Simulation summary

With PBEsol, we obtain for Pt5InAs (P4/mmm) a phonon-limited basal-plane resistivity at 300 K of 17.99 uOhm cm, a phonon-limited resistivity along the c axis at 300 K of 11.28 uOhm cm, a total EPC strength λ of 0.103 and an electronic MFP λ_e (T = 300 K) of 32.72 nm. With r2SCAN, we obtain for NbMoAl10 (P312) a phonon-limited basal-plane resistivity at 300 K of 20.22 uOhm cm, a phonon-limited resistivity along the c axis at 300 K of 34.98 uOhm cm, a total EPC strength λ of 0.275 and an electronic MFP λ_e (T = 300 K) of 13.14 nm. Calculations on Ta2NbB6 (P6/mmm) with r2SCAN yield a phonon-limited basal-plane resistivity at 300 K of 12.49 uOhm cm, a phonon-limited resistivity along the c axis at 300 K of 12.74 uOhm cm, a total EPC strength λ of 1.038 and an electronic MFP λ_e (T = 300 K) of 5.613 nm. As measured, Ag3Sn (Cu3Ti type (oP8), Pmmn) has a resistivity of 12.5 μΩ cm. Calculations on Ag3Sn (P6_3/mmc) with PBEsol yield a phonon-limited basal-plane resistivity at 300 K of 9.811 uOhm cm, a phonon-limited resistivity along the c axis at 300 K of 8.307 uOhm cm, a total EPC strength λ of 0.311 and an electronic MFP λ_e (T = 300 K) of 14.14 nm. Calculations on TiMoAu (P4/nmm) (at the lattice parameters of TiNbAu) with PBEsol yield a phonon-limited basal-plane resistivity at 300 K of 18.71 uOhm cm, a phonon-limited resistivity along the c axis at 300 K of 25.01 uOhm cm, a total EPC strength λ of 0.295 and an electronic MFP λ_e (T = 300 K) of 7.717 nm. With r2SCAN, we obtain for Zr2CN (I4_1/amd) (at the lattice parameters of Ti2CN) a phonon-limited basal-plane resistivity at 300 K of 5.520 uOhm cm, a phonon-limited resistivity along the c axis at 300 K of 8.536 uOhm cm, a total EPC strength λ of 0.354 and an electronic MFP λ_e (T = 300 K) of 17.97 nm. With PBEsol, we obtain for BaAl2Ga2 (I4/mmm) a phonon-limited basal-plane resistivity at 300 K of 22.14 uOhm cm, a phonon-limited resistivity along the c axis at 300 K of 48.00 uOhm cm, a total EPC strength λ of 0.365 and an electronic MFP λ_e (T = 300 K) of 9.259 nm. Calculations on LaYH4 (P4/mmm) (1 + 1 superlattice) with r2SCAN yield a phonon-limited basal-plane resistivity at 300 K of 24.79 uOhm cm, a phonon-limited resistivity along the c axis at 300 K of 24.42 uOhm cm, a total EPC strength λ of 0.358 and an electronic MFP λ_e (T = 300 K) of 8.705 nm. In the lab, ZrAl (Cmcm) shows a resistivity of 105 μΩ cm (293 K). With PBEsol, we obtain for ZrAl (P4/mmm) a phonon-limited basal-plane resistivity at 300 K of 17.26 uOhm cm, a phonon-limited resistivity along the c axis at 300 K of 28.79 uOhm cm, a total EPC strength λ of 0.519 and an electronic MFP λ_e (T = 300 K) of 5.208 nm. With r2SCAN, we obtain for ScPt2Cd (I-4m2) (at the lattice parameters of ScPt2In) a phonon-limited basal-plane resistivity at 300 K of 11.21 uOhm cm, a phonon-limited resistivity along the c axis at 300 K of 12.67 uOhm cm, a total EPC strength λ of 0.218 and an electronic MFP λ_e (T = 300 K) of 14.85 nm. With r2SCAN, we obtain for Pt5Pd (P4/mmm) a phonon-limited basal-plane resistivity at 300 K of 11.60 uOhm cm, a phonon-limited resistivity along the c axis at 300 K of 12.82 uOhm cm, a total EPC strength λ of 0.578 and an electronic MFP λ_e (T = 300 K) of 5.207 nm. Calculations on SrYGa (P4/nmm) with PBEsol (remark: doubtful) yield a phonon-limited basal-plane resistivity at 300 K of 74.40 uOhm cm, a phonon-limited resistivity along the c axis at 300 K of 113.5 uOhm cm, a total EPC strength λ of 0.291 and an electronic MFP λ_e (T = 300 K) of 5.591 nm. With r2SCAN, we obtain for WAgGa (P4/nmm) a phonon-limited basal-plane resistivity at 300 K of 27.89 uOhm cm, a phonon-limited resistivity along the c axis at 300 K of 58.95 uOhm cm, a total EPC strength λ of 0.284 and an electronic MFP λ_e (T = 300 K) of 9.967 nm. With r2SCAN, we obtain for Ti2VAlC2 (P6_3mc) a phonon-limited basal-plane resistivity at 300 K of 24.95 uOhm cm, a phonon-limited resistivity along the c axis at 300 K of 54.42 uOhm cm, a total EPC strength λ of 0.220 and an electronic MFP λ_e (T = 300 K) of 7.828 nm. Calculations on RuB (P-6m2) with PBEsol yield a phonon-limited basal-plane resistivity at 300 K of 4.733 uOhm cm, a phonon-limited resistivity along the c axis at 300 K of 17.35 uOhm cm, a total EPC strength λ of 0.222 and an electronic MFP λ_e (T = 300 K) of 17.58 nm. With r2SCAN, we obtain for ordered Mg0.5Zn0.5Hf (P4mm) a phonon-limited basal-plane resistivity at 300 K of 33.57 uOhm cm, a phonon-limited resistivity along the c axis at 300 K of 38.42 uOhm cm, a total EPC strength λ of 0.493 and an electronic MFP λ_e (T = 300 K) of 4.799 nm. With r2SCAN, we obtain for ordered Ca2Sb0.5As0.5 (P4/mmm) a phonon-limited basal-plane resistivity at 300 K of 32.20 uOhm cm, a phonon-limited resistivity along the c axis at 300 K of 28.47 uOhm cm, a total EPC strength λ of 0.234 and an electronic MFP λ_e (T = 300 K) of 9.032 nm. Calculations on Sc3Pd2Au (P4/mmm) (at the lattice parameters of Sc3Pd2Ni) with PBEsol yield a phonon-limited basal-plane resistivity at 300 K of 16.74 uOhm cm, a phonon-limited resistivity along the c axis at 300 K of 24.59 uOhm cm, a total EPC strength λ of 0.564 and an electronic MFP λ_e (T = 300 K) of 4.627 nm. Calculations on T′-lanthanum copper oxide (I4/mmm) (biaxially strained by +1% in the (001) plane) with PBEsol yield a phonon-limited basal-plane resistivity at 300 K of 23.34 uOhm cm, a total EPC strength λ of 0.201 and an electronic MFP λ_e (T = 300 K) of 11.15 nm. Calculations on Ag2LaSi2 (P4/mmm) with r2SCAN yield a phonon-limited basal-plane resistivity at 300 K of 18.71 uOhm cm, a phonon-limited resistivity along the c axis at 300 K of 10.68 uOhm cm, a total EPC strength λ of 0.389 and an electronic MFP λ_e (T = 300 K) of 8.928 nm. Calculations on HfTaB4 (P6/mmm) with r2SCAN yield a phonon-limited basal-plane resistivity at 300 K of 6.075 uOhm cm, a phonon-limited resistivity along the c axis at 300 K of 7.255 uOhm cm, a total EPC strength λ of 0.397 and an electronic MFP λ_e (T = 300 K) of 14.81 nm. Calculations on HfCoP (P-62m) (at the lattice parameters of NbCoP) with r2SCAN (remark: doubtful) yield a phonon-limited basal-plane resistivity at 300 K of 113.3 uOhm cm, a phonon-limited resistivity along the c axis at 300 K of 123.0 uOhm cm, a total EPC strength λ of 0.369 and an electronic MFP λ_e (T = 300 K) of 2.590 nm. With r2SCAN, we obtain for In3NAsSb (P3m1) (remark: doubtful) a phonon-limited basal-plane resistivity at 300 K of 79.74 uOhm cm, a phonon-limited resistivity along the c axis at 300 K of 264.9 uOhm cm, a total EPC strength λ of 0.327 and an electronic MFP λ_e (T = 300 K) of 7.156 nm. Calculations on TaTiGe (P-62m) (at the lattice parameters of ZrTiGe) with r2SCAN (remark: doubtful) yield a phonon-limited basal-plane resistivity at 300 K of 197.5 uOhm cm, a phonon-limited resistivity along the c axis at 300 K of 315.5 uOhm cm, a total EPC strength λ of 0.604 and an electronic MFP λ_e (T = 300 K) of 1.534 nm. Calculations on CaMgZn (I4mm) with r2SCAN yield a phonon-limited basal-plane resistivity at 300 K of 16.16 uOhm cm, a phonon-limited resistivity along the c axis at 300 K of 13.22 uOhm cm, a total EPC strength λ of 0.418 and an electronic MFP λ_e (T = 300 K) of 9.245 nm. With r2SCAN, we obtain for TiNbP2 (R3m) a phonon-limited basal-plane resistivity at 300 K of 38.08 uOhm cm, a phonon-limited resistivity along the c axis at 300 K of 30.62 uOhm cm, a total EPC strength λ of 0.529 and an electronic MFP λ_e (T = 300 K) of 4.080 nm. With r2SCAN, we obtain for Zr6PdSi2 (P-62m) a phonon-limited basal-plane resistivity at 300 K of 130.5 uOhm cm, a phonon-limited resistivity along the c axis at 300 K of 44.58 uOhm cm, a total EPC strength λ of 0.572 and an electronic MFP λ_e (T = 300 K) of 2.390 nm. With r2SCAN, we obtain for Ni3Sn-type lanthanum trialuminide (P6_3/mmc) a phonon-limited basal-plane resistivity at 300 K of 42.97 uOhm cm, a phonon-limited resistivity along the c axis at 300 K of 13.19 uOhm cm, a total EPC strength λ of 0.287 and an electronic MFP λ_e (T = 300 K) of 10.17 nm. Calculations on AgAuIn4 (P4/mmm) (on the lattice of NiAuIn4) with PBEsol yield a phonon-limited basal-plane resistivity at 300 K of 6.337 uOhm cm, a phonon-limited resistivity along the c axis at 300 K of 6.486 uOhm cm, a total EPC strength λ of 0.355 and an electronic MFP λ_e (T = 300 K) of 17.45 nm. Calculations on LaSiAl3 (I4mm) (at the lattice parameters of LaGaAl3) with PBEsol yield a phonon-limited basal-plane resistivity at 300 K of 31.57 uOhm cm, a phonon-limited resistivity along the c axis at 300 K of 21.91 uOhm cm, a total EPC strength λ of 0.623 and an electronic MFP λ_e (T = 300 K) of 6.218 nm. Calculations on YTiSb (P4/nmm) with r2SCAN yield a phonon-limited basal-plane resistivity at 300 K of 33.57 uOhm cm, a phonon-limited resistivity along the c axis at 300 K of 136.5 uOhm cm, a total EPC strength λ of 0.316 and an electronic MFP λ_e (T = 300 K) of 4.210 nm. With r2SCAN, we obtain for WNi2Al (P4/mmm) a phonon-limited basal-plane resistivity at 300 K of 16.56 uOhm cm, a phonon-limited resistivity along the c axis at 300 K of 28.08 uOhm cm, a total EPC strength λ of 0.623 and an electronic MFP λ_e (T = 300 K) of 4.456 nm.